Calculated properties

Task: estimate the r2SCAN+rVV10 result for ZrO2:(Sc,Cl) in the polar Pca2₁ phase, 3.12% cation-site Sc and 1.56% anion-site Cl (stress-free, one quasi-random Zr31ScO63Cl cell, uniform polarization reversal through the tetragonal structure).
Answer: mean travel of the anions relative to the cations 0.587 Å and effective charge of an anion over its travel -1.92 e

Q: What does binary-encounter-Bethe (BEB) theory on G0W0 levels//ωB97X-D3(BJ) give for gaseous MoMeF4 (name: tetrafluoro(methyl)molybdenum) (remark: not checked against measurements)?
A: The total electron-impact ionization cross section at 70 eV is 11.5 Å², the total electron-impact ionization cross section at 100 eV is 12.0 Å², the total electron-impact ionization cross section at 200 eV is 10.7 Å², the total electron-impact ionization cross section at 500 eV is 6.90 Å² and the total electron-impact ionization cross section at 1000 eV is 4.35 Å².

Task: estimate the HSE06 result for a defect pair of fluorine replacing oxygen and zirconium replacing hafnium in monoclinic HfO2 (charge 0, spin 1/2, on the O site with 3 Hf at a mean 2.08 Å, about C1 symmetry, nucleus: Zr with 6 O at 2.13 to 2.27 Å and 1 F at 2.22 Å, part of the defect and with the most spin) (remark: not checked against measurements; the sign means little, as η is near 1).
Answer: quadrupole coupling eQVzz/h of ⁹¹Zr -35.3 MHz and field-gradient asymmetry η 0.94

Q: What does r2SCAN ΔSCF give for a defect pair of tellurium on a lattice site and tellurium on a lattice site in Si (charge 0, atom: Si with 3 Si at 2.33 to 2.34 Å and 1 Te at 2.58 Å, 2.6 Å from the defect) (remark: such values missed their lab check; one k-point can split like atoms by about 0.3 eV; the frozen core may make Si's shifts 10 to 20% too large; less sure, as charge may have moved towards the hole)?
A: The core-level Si 2p binding-energy shift (relative to the perfect crystal) is 0.45 eV and the final-state (screening) part of the Si 2p shift (relative to the perfect crystal) is -0.23 eV.

Q: What does r2SCAN-D4//ωB97X-D3(BJ) give for the gas-phase dissociative ionization e⁻ + Cr(C6H6)(CO)3 → Cr(CO)3⁺ + C6H6 + 2 e⁻ (remark: not checked against measurements)?
A: The thermochemical threshold energy at 0 K is 9.77 eV.

Q: What does r2SCAN ΔSCF give for the metal atom (of those within 4 Å) whose 1s level changes most at interstitial H (charge +1) in amorphous InZnO_x (In/Zn = 5/1) (remark: not checked against measurements; a learned potential made the glass; without the cell's charged background, about 0.2 eV higher per unit of positive charge; some sites include a lasting rearrangement of the glass)?
A: The core-level In 3d binding-energy shift (relative to its element's mean in the defect-free film, mean over 21 sites where that is In) is 0.12 eV, the core-level In 3d binding-energy shift (relative to its element's mean in the defect-free film, lowest of 21 sites where that is In) is -0.37 eV, the core-level In 3d binding-energy shift (relative to its element's mean in the defect-free film, highest of 21 sites where that is In) is 0.40 eV, the core-level In 3d binding-energy shift (relative to its element's mean in the defect-free film, mean over the 3 sites where it's bonded to 4 O) is 0.25 eV, the core-level In 3d binding-energy shift (relative to its element's mean in the defect-free film, mean over the 11 sites where it's bonded to 5 O) is 0.22 eV and the core-level In 3d binding-energy shift (relative to its element's mean in the defect-free film, mean over the 7 sites where it's bonded to 6 O) is -0.09 eV.

Q: What does r2SCAN+rVV10//rev-vdW-DF2 give for solid Os2(C5H4Me)2(CO)4 (molecular crystal, space group P21/c, 2 formula units per primitive cell, hypothetical packing copied from the Ru analogue) (remark: the same calculation in rev-vdW-DF2 missed its lab check on differences between like compounds; melting and decomposition are ignored)?
A: The log10 of the vapor pressure in Pa (25 °C) is -9.1, the log10 of the vapor pressure in Pa (175 °C) is -0.4, the log10 of the vapor pressure in Pa (225 °C) is 1.3, the log10 of the vapor pressure in Pa (275 °C) is 2.6 and the sublimation temperature at a vapor pressure of 1 Torr is 528 K.

Task: estimate the HSE06+D3(BJ) result for an O dangling bond (backed by two Al) near the interface of amorphous Al2O3 on monolayer MoS2 (1.7 Å into the amorphous Al2O3 from interface 1, total charge 0, reaction: O-H + H′2 → O-H′ + HH′) (remark: one path at one site in one model; an end point may not be fully relaxed; not checked against measurements).
Answer: reverse barrier 1.14 eV

Task: estimate the optB88-vdW//rev-vdW-DF2 result for Mo((CH3)3CN)2(N(CH3)2)2* dissociating to Mo((CH3)3CN)2(N(CH3)2)* + N(CH3)2* on Mo(321) with θ(O) = 7.8 nm⁻² (1.67 nm² cell) (remark: the same calculation in rev-vdW-DF2 missed its lab check on clean surfaces' barriers; the layer rearranges into a higher form than its reference, and a lower one may exist).
Answer: energy of the transition state relative to the gas-phase reactant -2.38 eV and energy of the transition state less that on the clean surface, both relative to the gas 2.00 eV

Q: What does PBEsol on HSE06 geometries give for a Si dangling bond (backed by three C) with added F (charge 0; at the interface at the Si face (0001) of 4H-SiC; nearest its centre are F at 0.8 Å, Si at 0.8 Å and C at 2.2 Å) in a stack of nitrogen-containing SiO2 on the ±(0001) surfaces of 4H-SiC (remark: atoms' shifts narrowly missed their lab check; one small model of the interface)?
A: The initial-state Si 2p binding-energy shift caused by the defect (one atom 0.8 Å from the defect's centre) is 0.66 eV, the initial-state C 1s binding-energy shift caused by the defect (one atom 2.2 Å from the defect's centre) is 0.01 eV, the initial-state C 1s binding-energy shift caused by the defect (mean over 2 atoms 2.3 Å from the defect's centre) is 0.04 eV, the initial-state N 1s binding-energy shift caused by the defect (one atom 3.0 Å from the defect's centre) is -0.07 eV, the initial-state Si 2p binding-energy shift caused by the defect (mean over 6 atoms 3.2 Å from the defect's centre) is 0.02 eV and the initial-state O 1s binding-energy shift caused by the defect (mean over 2 atoms 3.2 Å from the defect's centre) is -0.03 eV.

Q: What does PBEsol (partly with r2SCAN force constants) + T-matrix and Boltzmann transport give for hydrogen replacing antimony in GaSb (neutral, H relaxed off the site, like an interstitial beside a vacancy, 1e20 defects/cm³) (remark: the same calculation in r2SCAN missed its lab check; from a small supercell, whose images affect the defect strongly; the host's gap nearly or wholly closes in this functional; rough, as an atom is too loosely held to be harmonic)?
A: The lattice thermal conductivity at 300 K (free paths limited by boundaries to 20 nm) is 2.33 W/(m K), the lattice thermal conductivity at 300 K (free paths limited by boundaries to 100 nm) is 3.37 W/(m K) and the lattice thermal conductivity at 300 K (free paths limited by boundaries to 1000 nm) is 4.55 W/(m K).

Task: estimate the r2SCAN result for an O atom (bonded to 1 In and 3 Zn; 3.00 Å from the defect) at an O vacancy holding one H (charge -1; as H on metal; the missing O was bonded to 1 In and 3 Zn; nearest metals Zn at 1.9 Å, Zn at 2.0 Å, Zn at 2.1 Å, In at 2.6 Å and Zn at 3.1 Å) in amorphous InZnO_x (In/Zn = 1/5) (remark: not checked against measurements; a learned potential made the glass; metals trap two of the electrons, and in HSE06 such forms are almost never as stable as charge +1; without the cell's charged background, about 0.2 eV higher per unit of positive charge; with the core hole its sign may differ).
Answer: initial-state O 1s binding-energy shift (relative to its element's mean in the defect-free film) 0.50 eV and initial-state O 1s binding-energy shift (relative to the same atom without the defect) 0.03 eV

Task: estimate the PBEsol result for interstitial gallium in CaF2 in Fm-3m (in the lowest form on its migration path) (remark: a rival form or path lies close; not checked against measurements).
Answer: relaxation volume (charge +1, Fermi level at the valence band top) 20.3 Å³ and relaxation volume (charge +1, Fermi level at the conduction band bottom) 31.1 Å³

Q: What does optB88-vdW//rev-vdW-DF2 give for the elementary step Al(C2H5)3* → Al(C2H5)2* + C2H5* on Al3Sc(111) (Al/Sc termination) precovered with 2.5 acetylacetonate per nm² (2.03 nm² cell, acac: acetylacetonate) (remark: the same calculation in rev-vdW-DF2 missed its lab check on clean surfaces' barriers; the layer rearranges into a higher form than its reference, and a lower one may exist; any barrier to entering the layer is left out)?
A: The energy of the transition state relative to the gas-phase reactant is -0.80 eV.

Task: estimate the PBEsol result for an α-In2Se3-type monolayer of AlGaSSe2 (Se-Al-S-Ga-Se from the bottom) (relaxed from a polar start, fourfold metal below and sixfold above) (remark: not checked against measurements; another form is lower than the polar one).
Answer: lattice constant 3.720 Å, thickness between its outer atomic planes 6.08 Å, height of the middle anion above the metals' mean 0.336 Å, out-of-plane 2D polarization (positive upward) -11.89 pC/m and electrostatic potential step (vacuum above minus below) -1.343 V

Q: What does HSE06 give for a •N≡Si2Ga center near the Si3N4 interface with polar GaN surfaces (1.4 Å into the amorphous Si3N4 from interface 1, the Ga face, (0001), of GaN against Si3N4) (remark: one site in one model; the carrier is trapped on other atoms nearby; this method missed its lab check)?
A: The transition level above valence band of GaN (0/-1) is 1.25 eV.

Task: estimate the ωB97M-V//r2SCAN+rVV10 result for the ligand transfer F* + AlCl(CH3)2 → Cl* + AlF(CH3)2, which hands Cl to a top La atom (originally bonded to 9 F; already with 2 Cl in place of as many F) on LaF3(0001) (1.33 nm² cell) (remark: not checked against measurements).
Answer: energy of the most strongly bound state found (relative to the separated reactants) -2.49 eV and reaction energy (from the most strongly bound state found to the separated products) 2.09 eV

Q: What does r2SCAN give for Si substituting for In at the P core of the Lomer edge dislocation in InP in F-43m (Burgers vector 1/2⟨110⟩, line along ⟨110⟩, glide plane (001), core structure: 5/7 ring, one defect per 16.7 Å of line) (remark: this method missed its lab check in Si; includes the potential of a charged line, which depends on the cell; the crystal between the cell's cores is strongly sheared)?
A: The binding energy to the dislocation (positive if they attract, Fermi level 0.37 eV above the valence band) is 0.82 eV and the binding energy to the dislocation (positive if they attract, Fermi level 0.61 eV above the valence band) is 0.82 eV.

Task: estimate the r2SCAN+rVV10 result for polar orthorhombic (Pca21) Hf0.5Zr0.5O2 with Ba on 6.25% of the cation sites and compensating vacancies on 3.12% of the O sites ((111) film at +2% biaxial strain, one quasi-random Hf15Zr15Ba2O62 cell) (remark: the polar phase is strongly distorted).
Answer: mean polar displacement of the anions from their fluorite sites 0.208 Å

Q: What does HISS give for C on Si's site in beta-Si3N4 in P63/m (net spin 0 μB at charge -2 and 1 μB at charge -3) (remark: one charge is never the lowest (negative U); one vibration describes it poorly; from an extrapolated curve; such values missed their lab check)?
A: The Huang Rhys factor (charge -3, from the geometry of charge -2) is 58.

Q: What does r2SCAN+rVV10 on rev-vdW-DF2 geometries give for an ordered monolayer of the phosphonic acid C8H19O3P (R-PO(OH)2 → RPO3H* + ½ H2, R = octyl) on clean Cu(110) single-crystal surface (3.19 molecules per nm², 2 per cell) (remark: not checked against measurements; a thicker slab binds a little more weakly)?
A: The reaction energy per molecule (from the uncoated surface and the gas, negative if favourable) is -2.73 eV.

Q: What does LAK on r2SCAN geometries give for an O atom (bonded to 2 Ga and 1 Zn at 1.79 to 1.95 Å) in a-InGaZnO (In:Ga:Zn = 2:3:1) (defect-free, quenched sample 8) (remark: such values missed their lab check; a learned potential made the glass)?
A: The quadrupole coupling C_Q of ¹⁷O is 4.53 MHz.

Q: What does harmonic transition-state theory on optB88-vdW//rev-vdW-DF2 give for cod(ads) → cyclo[CCH2CH2CHCHCH2CH2CH](ads) + H(ads) on Rh(100) (cod: 1,5-cyclooctadiene) (remark: the same calculation in rev-vdW-DF2 missed its lab check on barriers)?
A: The log10 of the forward rate constant in s⁻¹ (200 °C) is 8.7, the log10 of the forward rate constant in s⁻¹ (300 °C) is 9.4, the log10 of the forward rate constant in s⁻¹ (400 °C) is 9.9, the log10 of the backward rate constant in s⁻¹ (300 °C, per site at unit coverages) is 6.3 and the log10 of the reaction probability per collision from the gas (300 °C) is 0.0.

Q: What does r2SCAN molecular dynamics give for one impact of a neutral 25 eV Ar atom on pristine amorphous InGaZnO4 surface (incident along the normal, on a line that passes 0.86 Å from O 2.0 Å below the top and 1.02 Å from Zn 2.0 Å below the top, slab at 0 K, depths below the host's highest atom, negative above it) (remark: one trajectory, not a mean; a learned potential made the glass)?
A: The distance from the projectile to its nearest atom (at 1.2 fs) is 3.85 Å, the distance from the projectile to its nearest atom (at 7.1 fs) is 3.22 Å, the distance from the projectile to its nearest atom (at 13 fs) is 2.61 Å, the distance from the projectile to its nearest atom (at 19 fs) is 2.04 Å, the distance from the projectile to its nearest atom (at 27.9 fs) is 1.55 Å and the distance from the projectile to its nearest atom (at 50.4 fs) is 2.15 Å.